Simulation summary

When monoclinic IrCu₃ (P2/c) is calculated with DFT-r2SCAN, the formation energy is 0.04 eV/atom.
We ran r2SCAN+rVV10 on Si7Se4S10 (Ibam) and found that its formation energy is -0.67 eV/atom.
When orthorhombic ordered Ba₀.₅Sr₀.₅ThSc₂PtGeN (Pmma) is calculated with DFT-r2SCAN, the formation energy is -1.22 eV/atom.
We ran DFT-r2SCAN on tetragonal FeAlGe (I4mm) and found that its formation energy is -0.04 eV/atom.
When Zn5Te4S (R3m) is calculated with HSEsol, the formation energy is -0.61 eV/atom.
When monoclinic Cu₇Ta₂Nb₃VO₁₈ (C2/m) is calculated with DFT-r2SCAN, the formation energy is -2.06 eV/atom.
When monoclinic Ni₂₇MnO₂₈ (C2/m) is calculated with r2SCANh, the formation energy is -1.50 eV/atom.
When orthorhombic ordered PtGe₀.₅Si₀.₅ (Pmc2₁) is calculated with DFT-r2SCAN, the formation energy is -0.58 eV/atom.
When monoclinic ZrRhIr₂Au₂ (C2/m) is calculated with DFT (LDA), the formation energy is -0.45 eV/atom.
When hexagonal ScW₂AlB₄ (P6₃/mmc) is calculated with DFT-r2SCAN, the formation energy is -0.52 eV/atom.
When monoclinic K₂Ni(CN)₄ (P2₁/c) is calculated with r2SCANh, the formation energy is -0.21 eV/atom.
When monoclinic ordered LiSr₀.₇₅Ca₀.₂₅Ga₀.₇₅Al₀.₂₅N₂ (Pm) is calculated with DFT-r2SCAN, the formation energy is -0.86 eV/atom.
We ran DFT-r2SCAN on rhombohedral Nb₃Fe₃Al₂ (R-3m) and found that its formation energy is -0.21 eV/atom.
When MgZnSi2N4 (P21) is calculated with DFT-HSE06, the formation energy is -1.07 eV/atom.
When tetragonal ThAl₄C₄ (P4/n) is calculated with DFT-r2SCAN, the formation energy is -0.34 eV/atom.
When hexagonal Li₂Nb₃O₆H (P-6m2) is calculated with DFT-r2SCAN, the formation energy is -2.42 eV/atom.
In experiments on GeS2 (phase not stated), the formation enthalpy is -125.4 kJ/mol (298 K). We ran DFT-HSE06 on tetragonal GeS₂ (I-42d) and found that its formation energy is -0.38 eV/atom.
When Mg2Be8C5 (I4/mmm) is calculated with DFT-r2SCAN, the formation energy is -0.14 eV/atom.
When rocksalt PaAs is calculated with DFT-r2SCAN, the formation energy is -1.21 eV/atom.
We ran HSEsol on tetragonal Mg₁₁Hg₄SnTe₁₆ (P-4m2) and found that its formation energy is -0.74 eV/atom.
We ran DFT-r2SCAN on monoclinic Hf₃In₂B₄ (C2/m) and found that its formation energy is -0.74 eV/atom.
When rhombohedral CdCN₂ (R-3m) is calculated with HSEsol, the formation energy is 0.06 eV/atom.
We ran DFT-r2SCAN on tetragonal InB₃P₄ (I-42m) and found that its formation energy is -0.13 eV/atom.
When tetragonal BiInO₄ (P-42₁m) is calculated with DFT-r2SCAN, the formation energy is -1.30 eV/atom.